[harmonic transition-state theory on RPBE//rev-vdW-DF2] the reaction MoH(EtCp)2* → Mo(EtCp)2* + H* on Mo(110): log10 kf(200 °C) in s⁻¹ = 13.0, log10 kf(300 °C) in s⁻¹ = 13.1, log10 kf(400 °C) in s⁻¹ = 13.1, log10 of the reverse rate constant in s⁻¹ at 300 °C, per site at unit coverages = 11.2
[harmonic transition-state theory on RPBE//rev-vdW-DF2] *CH₃NHCHCH₂ → *CH₃NHCCH₂ + *H over Ru(0001): log10 kf(200 °C) in s⁻¹ = 10.6, log10 kf(300 °C) in s⁻¹ = 11.1, log10 kf(400 °C) in s⁻¹ = 11.5, log10 of the reverse rate constant in s⁻¹ at 300 °C, per site at unit coverages = 7.4, reactive sticking coefficient at 300 °C (log10) = -1.5
[harmonic transition-state theory on r²SCAN+rVV10//rev-vdW-DF2] elementary step SiH₂I₂* → SiHI₂* + H* on the Si termination of tetragonal MoSi₂(112) at 12.1 nm⁻² O precoverage, 1.24 nm² of surface per periodic cell (remark: the same calculation in rev-vdW-DF2 missed its lab check on clean surfaces' barriers; the surface itself rearranges; the layer has a lower arrangement that the search missed; may include a further rebuilding of the surface): log10 kf(200 °C) in s⁻¹ = 1.3, log10 kf(300 °C) in s⁻¹ = 3.2, log10 kf(400 °C) in s⁻¹ = 4.6, log10 of the reverse rate constant in s⁻¹ at 300 °C, per site at unit coverages = -1.8
[harmonic transition-state theory on r²SCAN+rVV10//rev-vdW-DF2] reaction Ir(Me-amd)(CO)2* + O* → Ir(CO)2* + CH3NC(CH3)(O)NCH3* on Ir(111), Me-amd: N,N'-dimethylacetamidinate (remark: the same calculation in rev-vdW-DF2 missed its lab check on barriers; only an estimate, as no saddle converged; further bonds break past the saddle): log10 of the forward rate coefficient in s⁻¹ per surface site at 200 °C, for unit coverages of the reactants = -4.4, log10 of the forward rate coefficient in s⁻¹ per surface site at 300 °C, for unit coverages of the reactants = -1.7, log10 of the forward rate coefficient in s⁻¹ per surface site at 400 °C, for unit coverages of the reactants = 0.2, log10 of the reverse rate constant in s⁻¹ at 300 °C, per site at unit coverages = 6.7
[harmonic transition-state theory on rev-vdW-DF2] the reaction Al(CH3CH(CH2)CH3)(acac)* → Al(acac)* + CH3CH(CH2)CH3* on Al-terminated θ-CuAl2(001), acac: acetylacetonate (remark: this method missed its lab check on barriers): log10 kf(200 °C) in s⁻¹ = -0.7, log10 kf(300 °C) in s⁻¹ = 2.0, log10 kf(400 °C) in s⁻¹ = 3.8
[harmonic transition-state theory on r²SCAN+rVV10//rev-vdW-DF2] surface reaction between RhCl₃* and AlH₂* giving AlH₂Cl* and RhCl₂* on rhodium (111) (remark: the same calculation in rev-vdW-DF2 missed its lab check on barriers; a bond is so stretched that an adsorbate may be little more than its pieces; only an estimate, as no saddle converged; the slab's lower magnetic state isn't used): log10 of the forward rate coefficient in s⁻¹ per surface site at 200 °C, for unit coverages of the reactants = 11.1, log10 of the forward rate coefficient in s⁻¹ per surface site at 300 °C, for unit coverages of the reactants = 11.3, log10 of the forward rate coefficient in s⁻¹ per surface site at 400 °C, for unit coverages of the reactants = 11.4, log10 of the reverse rate constant in s⁻¹ at 300 °C, per site at unit coverages = 2.1
[harmonic transition-state theory on rev-vdW-DF2] reaction TaNBr* + H* → TaN* + HBr* on N-terminated ε-TaN(10-11) (remark: this method missed its lab check on barriers; probably too high; only an estimate, as no saddle converged): log10 of the forward rate coefficient in s⁻¹ per surface site at 200 °C, for unit coverages of the reactants = -21.3, log10 of the forward rate coefficient in s⁻¹ per surface site at 300 °C, for unit coverages of the reactants = -15.1, log10 of the forward rate coefficient in s⁻¹ per surface site at 400 °C, for unit coverages of the reactants = -10.8, log10 of the reverse rate constant in s⁻¹ at 300 °C, per site at unit coverages = 8.5
[harmonic transition-state theory on optB88-vdW//rev-vdW-DF2] OH* dissociation to H* and O* on the Si-terminated NiSi₂(111) surface (remark: the same calculation in rev-vdW-DF2 missed its lab check on barriers): log10 kf(200 °C) in s⁻¹ = -1.9, log10 kf(300 °C) in s⁻¹ = 0.6, log10 kf(400 °C) in s⁻¹ = 2.4, log10 of the reverse rate constant in s⁻¹ at 300 °C, per site at unit coverages = 6.1
[harmonic transition-state theory on optB88-vdW//rev-vdW-DF2] CH₂N* dissociation into HCN* and H* on the Si-terminated C49-TiSi₂(021) surface (a < c < b) (remark: the same calculation in rev-vdW-DF2 missed its lab check on barriers): log10 kf(200 °C) in s⁻¹ = 5.1, log10 kf(300 °C) in s⁻¹ = 6.5, log10 kf(400 °C) in s⁻¹ = 7.4, log10 of the reverse rate constant in s⁻¹ at 300 °C, per site at unit coverages = 7.2
[harmonic transition-state theory on RPBE//rev-vdW-DF2] the reaction cyclo[C(CCH2)CCHCHCH]* → cyclo[C(CCH)CCHCHCH]* + H* on Al/Ni-terminated NiAl(110): log10 kf(200 °C) in s⁻¹ = 5.3, log10 kf(300 °C) in s⁻¹ = 6.7, log10 kf(400 °C) in s⁻¹ = 7.7, log10 of the reverse rate constant in s⁻¹ at 300 °C, per site at unit coverages = 6.7